Calculated properties

DFT-r2SCAN gives Cd$_{3}$STe$_{2}$ (space group Imm2, #44) ((001) in-plane biaxial strain of -1%) a distance from cadmium to the furthest atom in its first coordination sphere of 2.833 angstrom and an out-of-plane strain normal to (001) of 1.410 %.

DFT-r2SCAN gives Au$_{2}$CdGeS$_{4}$ (space group Pmn2$_{1}$, #31) ((100) in-plane biaxial strain of +1.6%) a distance from cadmium to the furthest atom in its first coordination sphere of 3.018 angstrom and an out-of-plane strain normal to (100) of -0.984 %.

DFT-r2SCAN gives ordered Mg$_{0.4}$Cd$_{0.4}$Hg$_{0.2}$Te (space group Cm, #8) ((001) in-plane biaxial strain of -1%) a distance from cadmium to the furthest atom in its first coordination sphere of 2.841 angstrom and an out-of-plane strain normal to (001) of 1.158 %.

DFT-HSE06 predicts that ordered Mg$_{0.25}$Cd$_{0.75}$Se (space group C2/m, #12) (under uniaxial strain of +3% in the [100] direction) has a distance from cadmium to the furthest atom in its first coordination sphere of 2.873 angstrom and an average transverse strain of -0.822 %.

rVV10 gives C2H18CdN2O12S2 (space group P-1) a distance from cadmium to the furthest atom in its first coordination sphere of 2.322 angstrom.

DFT-HSE06 predicts that ordered CdS$_{0.6}$Te$_{0.4}$ (space group Imm2, #44) ((010) in-plane biaxial strain of +1.5%) has a distance from cadmium to the furthest atom in its first coordination sphere of 2.832 angstrom and an out-of-plane strain normal to (010) of -1.299 %.

r2SCAN+D3(BJ) gives C$_{28}$H$_{32}$CdO$_{9}$ (space group C2, #5) (under an applied pressure of 1.5 GPa) (remark: doubtful) a distance from cadmium to the furthest atom in its first coordination sphere of 2.742 angstrom.

DFT-HSE06 predicts that ordered CsCuCdSe$_{1.5}$S$_{0.5}$ (space group Cm, #8) (under uniaxial strain of +1.5% in the [100] direction) has a distance from cadmium to the furthest atom in its first coordination sphere of 2.705 angstrom and an average transverse strain of -0.410 %.

DFT-HSE06 gives CdPb$_{4}$Te$_{5}$ (space group C2/m, #12) (under an applied pressure of 6 GPa) a distance from cadmium to the furthest atom in its first coordination sphere of 3.005 angstrom and a relative volume variation of -10.20 %.

DFT-r2SCAN gives ordered AgCd$_{0.5}$Zn$_{1.5}$GaS$_{4}$ (space group P1, #1) (under uniaxial strain of +1.5% in the [010] direction) a distance from cadmium to the furthest atom in its first coordination sphere of 2.544 angstrom and an average transverse strain of -0.479 %.

DFT-r2SCAN predicts that La2Cd2Ge (space group Cmcm) (+0.75% uniaxial strain along [100]) has a distance from cadmium to the furthest atom in its first coordination sphere of 2.774 angstrom.

DFT-r2SCAN gives CdO$_{10}$V$_{4}$ (space group Amm2, #38) (under uniaxial strain of -0.75% in the [001] direction) a distance from cadmium to the furthest atom in its first coordination sphere of 2.209 angstrom and an average transverse strain of 0.098 %.

DFT-r2SCAN gives ordered Mg$_{0.2}$Cd$_{0.4}$Hg$_{0.4}$Te (space group C2/m, #12) (under an applied pressure of 4 GPa) a distance from cadmium to the furthest atom in its first coordination sphere of 3.012 angstrom and a relative volume variation of -6.634 %.

DFT-r2SCAN predicts that Cd5HgO6 (space group C2/m) (+1.6% biaxial strain in the (001) plane) has a distance from cadmium to the furthest atom in its first coordination sphere of 2.405 angstrom and an out-of-plane strain normal to (001) of -1.787 %.

DFT-r2SCAN gives CdO$_{5}$RhSr$_{2}$ (space group Immm, #71) ((001) in-plane biaxial strain of -1.5%) a distance from cadmium to the furthest atom in its first coordination sphere of 2.917 angstrom and an out-of-plane strain normal to (001) of 0.809 %.

DFT-PBEsol predicts that CdCsErTe$_{3}$ (space group Cmcm, #63) (under uniaxial strain of +0.75% in the [001] direction) has a distance from cadmium to the furthest atom in its first coordination sphere of 2.834 angstrom and an average transverse strain of -0.169 %.